DFT results

Task: estimate the PBEsol+DMFT result for GaNi₅P [P4/mmm] (-2% (100) biaxial strain).
Answer: computed band-gap energy 0.00 eV

Task: estimate the MACE-MPA-0 (machine-learned potential) result for Ti6Al2O [P-3m1] (remark: doubtful: the cell is unstable against strain in DFT).
Answer: bulk modulus B 155 GPa

Q: What does HSE06 give for cuprite cuprous oxide (under +4.5% shear between [110] and [001])?
A: The computed direct gap E_g,dir is 1.912 eV, the harmonic average of the effective mass of holes over crystal directions is 0.542 m0, the energy relative to the unstrained structure is 1.064 meV atom⁻¹ and the shear component of the stress tensor is 0.599 GPa.
Measurements on unstrained Cu2O (Pn-3m) find a band gap of 2.17 eV (0 K, direct) and a hole mass of 0.58 m_e (cyclotron resonance).

Task: estimate the PBEsol result for LuF₃ (lutetium fluoride) [P6₃/m] (in the NpF₃ lattice).
Answer: mean distance to the closest neighbouring atom 2.297 Å and avg. NN distance at the Lu site (9 neighbors) 2.383 Å

Q: What does PBEsol give for Co2AlCu [P4mm]?
A: The magnetization M is 0.64 μB/atom.

Task: estimate the revTPSS result for Ba2IrAu [R3m] (remark: doubtful: it includes the strain energy of another functional's geometry).
Answer: formation energy from the elements -0.18 eV atom⁻¹

Q: What does PET-OMat-S (machine-learned potential) give for Ga₃Mn₂ [P-3m1]?
A: The lowest Γ-point phonon frequency excluding acoustic modes (imaginary reported as negative) is 92.29 cm-1.

Q: What does PBEsol give for CsPo [Pbam]?
A: The average volume per atom is 44.7 A^3/atom.

Task: estimate the r2SCAN+rVV10 result for NiCu3O6 [Cmmm].
Answer: formation energy from the elements -0.69 eV atom⁻¹

Task: estimate the r2SCAN result for Zr3TiSe8 [Cmmm] (+3% uniaxial strain along [010]).
Answer: energy relative to the unstrained structure 8.683 meV atom⁻¹ and σ_uniaxial (tensile > 0) 3.560 GPa

Q: What does SCAN give for AlFe₂V [Fm-3m] (+1% (001) biaxial strain)?
A: The average volume per atom is 11.4 A^3/atom.

Q: What does MACE-MPA-0 (machine-learned potential) give for SrLa2SnO6 [R3] (+1% biaxial strain in the (0001) plane)?
A: The average volume per atom is 16.5 A^3/atom.

Task: estimate the LAK result for Cu₂YMg [P6₃/mmc] (5 GPa).
Answer: N(E) within ~0.2 eV of E_F 0.678 states/eV per atom

Task: estimate the r2SCAN result for La₂CuO₄ (lanthanum cuprate) [Cmce] (under +2.25% shear between [001] and [100]).
Answer: mean distance to the closest neighbouring atom 2.146 Å, minimum first-shell coordination distance d_min of Cu 1.891 Å and maximum distance from Cu to its first-shell neighbors 1.931 Å

Q: What does r2SCAN give for Sc₄AsTe₃ [Cmmm]?
A: The N(E) within ~0.2 eV of E_F is 0.560 states/eV per atom.

Q: What does PBEsol give for SrPtO3 [P63/mmc]?
A: The computed band-gap energy is 1.60 eV.

Task: estimate the PBEsol result for MnCs₂F₅ [P4/mmm] (remark: not the ground state).
Answer: magnetization M 0.50 μB/atom

Task: estimate the LDA+U result for VOF₂ (vanadium oxydifluoride) [Imm2] (↑↑↓↓ spin order).
Answer: magnetization M 0.00 μB/atom

Q: What does r2SCAN give for Zn4TeSSe2 [Cm] (-1.2% uniaxial strain along [010])?
A: The average volume per atom is 23.2 A^3/atom.

Q: What does PET-OMat-S (machine-learned potential) give for Bi₂In₂Au₅Co [P3m1]?
A: The average volume per atom is 22.4 A^3/atom.

Q: What does WC give for B2 calcium oxide (2 GPa)?
A: The harmonic average of the effective mass of holes over crystal directions is 0.708 m0.

Q: What does HSE06 give for PdCs₂F₃Br [Amm2]?
A: The average volume per atom is 27.4 A^3/atom.

Task: estimate the HSE06 result for Mo₃Ti₃C₄ [P3m1].
Answer: average volume per atom 12.1 A^3/atom

Q: What does MACE-MPA-0 (machine-learned potential) give for Au₂PtSc₃ [P4/mmm]?
A: The elastic constant C44 is 48.82 GPa, the Poisson's ratio (Hill) is 0.322, the longitudinal sound velocity v_l (polycrystalline) is 3.803 km/s, the transverse sound velocity v_t of the polycrystalline aggregate is 1.951 km/s and the Debye temperature from elastic constants is 243.4 K.